Simulation summary

Li2NbBiO6 [R3]; RPBE (remark: doubtful: it includes the strain energy of another functional's geometry); enthalpy of formation -1.69 eV/atom
Zr2Nb2Si3Ge [Pm]; optB88-vdW (remark: doubtful: it includes the strain energy of another functional's geometry); enthalpy of formation -0.33 eV/atom
SiCO₄ [P4/nbm]; SevenNet-l3i5 (machine-learned potential); enthalpy of formation -0.85 eV/atom
alpha-lead(II) oxide; LDA (remark: doubtful: it includes the strain energy of another functional's geometry); enthalpy of formation -1.27 eV/atom; vs lab value: formation enthalpy = -217.3 kJ/mol (litharge, 298 K)
MgPbPt6O8 [Pm-3]; PBE; enthalpy of formation -0.69 eV/atom
RuMoNb₂Ta₂N₆ [P6̄]; PBEsol; enthalpy of formation -0.75 eV/atom
NiPt₃Si₄ [Pm]; PBEsol; enthalpy of formation -0.70 eV/atom
ordered Mg₀.₅Hg₀.₅Te [R3m]; LDA; enthalpy of formation -0.48 eV/atom